DFT results

Compound & Case & Method & Remark & Transition level above valence band of 4H-SiC (0/-1) [eV] \\
\hline
O vacancy with added Cl near the interface of nitrided SiO2 on the polar faces of 4H-SiC & 0.9 Å into nitrided a-SiO2 from interface 1 (Si-face 4H-SiC(0001)/SiO2) & DFT (r2SCAN) & one site in one model; one charge is only metastable; the same calculation in HSE06 missed its lab check & 2.74 \\